DFT results

r²SCAN+rVV10 run on organosilicate glass (SiCOH) with one methyl group to each Si (modelled as Si22C22O33H66), one CO2 molecule, at one cell's bottleneck, centred 1.13 Å from the nearest atom of the undisturbed glass, closest contact O to H 2.30 Å, at the transition state (remark: the glass is a bond-switching model) finished: Bader charge of the molecule = -0.05 e, longest bond length in the molecule = 1.167 Å, largest displacement of an atom of the glass = 1.81 Å, strain energy of the glass = 0.50 eV
r²SCAN+rVV10 run on rutile cell of 8 TiO₂ formula units in which zirconium replaces 5 of the titanium atoms, one quasi-random cell, stress-free, space group Imm2, the ideal rutile cell's axes a ≤ b (remark: not checked against measurements; undoped rutile TiO2 comes out much too soft; includes local shifts around the defects) finished: mean polar displacement of Ti along a = 0.116 Å, mean polar displacement of Ti along b = 0.116 Å, mean polar displacement of Ti along c = 0.000 Å
r²SCAN-D4//PBE0-D3(BJ) run on gas-phase reaction GeMe3(OEt) → GeMe2(OEt) + Me finished: bond dissociation enthalpy at 298 K = 307.0 kJ/mol
PBEsol on rescaled r²SCAN geometries run on AlRu [Pm3̄m], freestanding 2.95 nm (110) film, 14 atomic layers, with 7.9 N atoms/nm² adsorbed in an ordered layer on the top face, 300 K, current along [1-10] (remark: not checked against measurements; functionals differ widely on its moments) finished: ballistic conductance per width = 29.4 G₀/nm, ballistic conductance per cross-sectional area = 0.774 ×10¹⁵ S/m², ratio to the bulk's ballistic conductance per area = 0.565, ratio to the bulk's conductivity (at the same constant relaxation time) = 0.404, ratio to the clean film's ballistic conductance (along the same crystal direction) = 0.833
LAK on r²SCAN geometries run on amorphous In-Zn oxide (In:Zn = 1:1), O atom (bonded to 2 In and 2 Zn; 2.86 Å from the defect) at an O vacancy holding one H (charge +1; as H on metal; the missing O was bonded to 2 In and 1 Zn; nearest metals Zn at 1.9 Å, In at 1.9 Å, In at 2.1 Å, Zn at 3.4 Å and Zn at 3.5 Å) (remark: such values missed their lab check; a learned potential made the glass) finished: quadrupole coupling C_Q of ¹⁷O = -2.51 MHz
r²SCAN+rVV10//rev-vdW-DF2 run on the reaction TiCpCl2* + Al(CH3)2Cl2* → Ti(CH3)CpCl2* + Al(CH3)Cl2* on Al-terminated Al3Ti(110) (remark: the same calculation in rev-vdW-DF2 missed its lab check; may include the slab's own magnetism; only an estimate, as no saddle converged; further bonds break past the saddle) finished: activation barrier from the separately adsorbed reactants = 2.11 eV
binary-encounter-Bethe (BEB) theory on Hartree-Fock orbitals with an ωB97M-V threshold run on gaseous GaMe2(OtBu), name: (tert-butoxo)dimethylgallium (remark: not checked against measurements) finished: peak total electron-impact ionization cross section = 20.6 Å², electron energy at the peak of the ionization cross section = 78 eV
HSE06-D3(BJ)//r²SCAN+rVV10 with a CCSD(T) cluster correction run on hydroxylated α-quartz SiO₂(0001) (9.7 geminal silanols/nm²), etch step (*O)2Si(OH)2 + H2O(g) + H2O(g) → (*O)Si(OH)3 + *OH + H2O(g) (H2O breaking the Si-O back bond, with a second H2O as the proton's relay), 1.44 nm² cell (remark: not checked against measurements; a better way to the gas may need less) finished: desorption energy of the gaseous product = 0.56 eV
optB88-vdW//r²SCAN+rVV10 run on clean Mo(110), reaction [C4H7O]* + MoCl5 → Cl* + [C4H7O]MoCl4* at a full inhibitor layer of butanal (bound by butanal → C4H7O* + ½ H2; 5.9 per nm²), less one molecule per cell,, 1.54 nm² cell (remark: not checked against measurements) finished: reaction energy (from the separated reactants to the adsorbed products) = -1.71 eV
r2SCAN run on C54 TiSi2 [Fddd], Ru on Ti's site (remark: not checked against measurements) finished: relaxation volume = -5.9 Å³, slope of the formation energy with tensile biaxial strain in the (001) plane = 95 meV/%, slope of the formation energy with tensile strain under uniaxial stress along [100] = 54 meV/%
rev-vdW-DF2//r²SCAN+rVV10 run on Pt(111) with 0.9 Br per nm² on its terrace, etch step *Pt + *Br → PtBr(g) (the Pt is an adatom, and takes Br from the terrace), 1.07 nm² cell (remark: not checked against measurements; another form of the site takes a further ligand with no barrier; its electronic state is in doubt; the open-shell product is less sure) finished: reaction energy (to the separated products) = 3.87 eV
B2GP-PLYP-D3(BJ)//ωB97X-D3(BJ) run on Co(SiCl₃) → Co + SiCl₃ (gas phase) (remark: not checked against measurements) finished: bond dissociation energy at 0 K = 2.69 eV
vdW-DF2 run on atomic chlorine adsorbed on the clean (111) facet of Al, coverage 0.91 per nm² (remark: the same calculation in r2SCAN+rVV10 missed its lab check) finished: adsorption energy (negative if bound) = -3.51 eV, adsorption energy (against half a free Cl2 molecule) = -2.38 eV
transition-state theory on ωB97M-V//r²SCAN+rVV10 with a CCSD(T) cluster correction run on Si(001)-(2×1)-Cl surface, reaction H2(g) + Cl* → H* + HCl(g) (exchange with a surface group; the two bonds swap partners) at a surface Ge atom next to Ge, 2.36 nm² cell (remark: not checked against measurements) finished: log10 of the rate of crossing the barrier in s⁻¹ (from the gas at 1 Torr, per free site, 400 °C) = -10.3, log10 of the rate of crossing the barrier in s⁻¹ (from the gas at 1 Torr, per free site, 600 °C) = -7.0, log10 of the rate of crossing the barrier in s⁻¹ (from the gas at 1 Torr, per free site, 800 °C) = -4.9, log10 of the rate of crossing the barrier in s⁻¹ (from the gas at 1 Torr, per free site, 1000 °C) = -3.4
r²SCAN ΔSCF on r²SCAN+rVV10 geometries run on clean Rh(111), O atom (in CO; bonded to C) of reacted Co(CO)3(NO) (split into C2CoNO3 (on Rh) and CO (on Rh)), coverage 1.01 per nm² (remark: not checked against measurements; other products may be lower) finished: core-level O 1s binding-energy shift (relative to O bonded to C in gaseous Co(CO)3(NO), after adding the adsorbate-free surface's work function) = -4.63 eV, initial-state part of the O 1s shift (relative to O bonded to C in gaseous Co(CO)3(NO), after adding the adsorbate-free surface's work function) = -1.24 eV, final-state (screening) part of the O 1s shift (relative to O bonded to C in gaseous Co(CO)3(NO), after adding the adsorbate-free surface's work function) = -3.39 eV
HSE06 on r²SCAN geometries run on non-crystalline In–Ga–Zn oxide with [In]:[Ga]:[Zn] = 5:1:6, O atom (bonded to 2 In and 2 Zn at 1.97 to 2.15 Å), defect-free, quenched sample 2 (remark: such values missed their lab check; a learned potential made the glass; the sign means little, as η is near 1) finished: quadrupole coupling C_Q of ¹⁷O = -2.34 MHz
r2SCAN run on a-InGaZnO₄ model prepared by cooling at 270 K/ps, In atom (bonded to 5 O; 3.35 Å from the defect) (the higher in coupling of 2 such) at an O vacancy holding one H (charge +1; as H on metal; the missing O was bonded to 1 In and 3 Zn; nearest metals Zn at 1.9 Å, Zn at 2.3 Å, In at 2.6 Å, Zn at 2.9 Å and Ga at 3.2 Å) (remark: such values missed their lab check, which had only other elements; a learned potential made the glass; includes a lasting rearrangement of the glass) finished: quadrupole coupling C_Q of ¹¹⁵In = 294 MHz, field-gradient asymmetry η = 0.29
ωB97M-V//ωB97X-D3(BJ) run on gaseous CH3F, name: fluoromethane finished: F 2p share of the orbital emptied by vertical ionization = 55 %, H 1s share of the orbital emptied by vertical ionization = 23 %, C 2p share of the orbital emptied by vertical ionization = 19 %, root-mean-square radius of the orbital emptied by vertical ionization = 1.3 Å
HSE06 run on an O vacancy near the interface of Si4O5N2 on Si(001), 1.9 Å into the amorphous Si4O5N2 from interface 1, total charge 0, reaction: among the atoms of Si-Si + H2O, a step that breaks Si-Si and O-H and forms Si-H and Si-H (remark: one path at one site in one model; a more direct path may be much lower; not checked against measurements) finished: energy of the transition state relative to the neutral site alone and H2O in the gas = 1.79 eV
r²SCAN+rVV10 run on uncovered monoclinic ZrO₂ (1̄11), ligand transfer O* + Hacnac → O-H* + acnac* (acnac = 4-iminopent-2-en-2-olate), which hands acnac to a top Zr atom (originally bonded to 6 O), 1.33 nm² cell finished: zero-point correction to the activation barrier (from the adsorbed state) = -0.13 eV, zero-point correction to the transition-state energy (relative to the separated reactants) = -0.10 eV, zero-point correction to the adsorption energy before reaction = 0.03 eV, zero-point correction to the reaction energy (from the separated reactants to the product) = 0.01 eV
transition-state theory with Eckart tunneling on ωB97M-V//ωB97X-D3(BJ) run on gas-phase reaction WF6 + Si(OH)(NH2)3 → W(OSi(NH2)3)F5 + HF, second reactant: a molecular model of a silanol on nitride; surface modeled: silicon nitride (remark: not checked against measurements) finished: log10 of the reaction probability per collision (100 °C, high-pressure limit) = -11.7, log10 of the reaction probability per collision (200 °C, high-pressure limit) = -10.5, log10 of the reaction probability per collision (300 °C, high-pressure limit) = -9.7, log10 of the reaction probability per collision (400 °C, high-pressure limit) = -9.1
HSE06 run on sinoite (N₂OSi₂), N antisite on the O site, charge +1, spin 1, about Cs symmetry, nucleus: Si with 1 O at 1.62 Å and 3 N at 1.71 to 1.74 Å, 4.17 Å from the atom with the most spin, mean of 2 alike (remark: HSE06, which gave the structure, may spread the hole too far; the isotropic part lacks core polarization) finished: isotropic ²⁹Si hyperfine coupling a = -2.22 MHz, axial ²⁹Si hyperfine coupling b (A∥ = a + 2b) = -0.37 MHz
r²SCAN+rVV10 run on amorphous Si₃N₄ surface with 4.3 NH₂ nm⁻² and 4.3 NH nm⁻², reaction FC6H4NH2 → C6H5FN* + H* (by N-H scission, opening one of the surface's Si-N bonds), 1.16 nm² cell (remark: this method missed its lab check on barriers; a lower path may exist; its edge-sharing tetrahedra may be unusually reactive; one patch of a glass that a learned potential made; the slab has a lower form) finished: transition-state energy (relative to the separated reactants) = 0.67 eV
r²SCAN+rVV10 with HSE06 band edges run on trigonal Te, C interstitial, in the growth that favours it most, with chemical potentials relative to the elements of 0 eV for C (remark: an unsure finite-size correction; a lower state may be missing; not checked against measurements) finished: formation energy with Fermi level at valence band top (charge +2) = 3.95 eV, formation energy with Fermi level at valence band top (charge +1) = 4.11 eV, formation energy with Fermi level at valence band top (charge 0) = 4.36 eV, formation energy with Fermi level at valence band top (charge -1) = 4.76 eV, formation energy with Fermi level at valence band top (charge -2) = 5.35 eV, formation energy with Fermi level in mid gap = 4.36 eV
HISS + one-dimensional multiphonon theory with HSE06 coupling run on wurtzite AlN [P63mc], Ni on Al's site, net spin 2 μB at charge -1 and 1 μB at charge -2 (remark: other routes probably dominate; such values missed their lab check badly, and real capture can be far faster) finished: direct multiphonon capture cross-section at 300 K (electron capture at charge -1) = 6.2e-21 cm²
PBEsol run on C [Fd3̄m], migration of the As interstitial, path: the lowest for long-range travel, charge +1 (remark: a change of spin could lower the barrier) finished: migration barrier = 7.71 eV
HSE06 run on missing N atom near the interface of a SiO₂ film on GaN(11̄00), 3.4 Å into the GaN from interface 2, at a site bonded to 4 Ga (remark: one site in one model; this method missed its lab check) finished: isotropic Ga-69 hyperfine coupling of the atom with the most spin (charge state +2) = 166.8 MHz
TASK run on H interstitial near the m-HfO₂(001)/a-SiO₂ interface, 6.3 Å into the amorphous SiO2 from interface 1, bonded to 1 O at charge +1, bonded to 1 Si at charge -1 (remark: one site in one model; a metastable level in HSE06; the same calculation in HSE06 missed its lab check) finished: transition level above valence band of monoclinic HfO2 (+1/0) = 3.89 eV
r2SCAN run on non-crystalline In–Ga–Zn oxide with [In]:[Ga]:[Zn] = 1:1:2, Zn atom (bonded to 5 O; 3.28 Å from the defect) at an O vacancy holding one H (charge +1; as H on metal; the missing O was bonded to 2 In and 2 Zn; nearest metals Zn at 1.9 Å, In at 2.1 Å, In at 2.5 Å, Zn at 3.0 Å and Ga at 3.4 Å) (remark: such values missed their lab check; a learned potential made the glass) finished: quadrupole coupling C_Q of ⁶⁷Zn = -27.6 MHz, field-gradient asymmetry η = 0.48
PBEsol + a Boltzmann size-effect model run on B2 PdAl [Pm-3m], averaged over orientations, single crystal with fully diffuse surfaces (remark: not checked against measurements; its bulk resistivity comes from a calculation that missed its lab check) finished: square-wire resistivity at 295 K (5 nm wide) = 24.7 μΩ cm, square-wire resistivity at 295 K (10 nm wide) = 16.4 μΩ cm, square-wire resistivity at 295 K (20 nm wide) = 12.1 μΩ cm, square-wire resistivity at 295 K (50 nm wide) = 9.40 μΩ cm
HSE06 run on zinc-blende AsGa, As monovacancy adjacent to Si replacing Ga, net spin 1 μB at charge +1 and 0 μB at charge 0 (remark: one charge is never the lowest (negative U); such energies were too low in their lab check) finished: vertical emission energy if radiative (electron capture at charge +1) = 0.75 eV, vertical photoionization energy (electron release from charge 0) = 1.31 eV, vertical photoionization energy (hole release from charge +1) = 0.60 eV
r2SCAN run on polar orthorhombic (Pca21) ZrO2 with Lu on 6.25% of the cation sites and compensating vacancies on 1.56% of the O sites, (111) film at -2% biaxial strain, one quasi-random Zr30Lu2O63 cell (remark: not checked against measurements) finished: lattice constant a = 5.239 Å, lattice constant b = 5.048 Å, lattice constant c = 5.099 Å